Simulation summary

tetragonal silicon disulfide, F-on-S substitution / DD-RSH-CAM / (−3/−2) thermodynamic transition level above the valence band edge: 4.89 eV / (−3/−2) thermodynamic transition level below the conduction band edge: 0.01 eV
ordered AgInTe0.5Se1.5 (#5), H interstitial, in the growth environment that most promotes this defect / r²SCAN+rVV10 with HSE06 band edges / formation energy in the +1 charge state with the Fermi level at the valence band maximum: 0.85 eV / formation energy in the 0 charge state with the Fermi level at the valence band maximum: 1.76 eV / formation energy in the -1 charge state with the Fermi level at the valence band maximum: 2.80 eV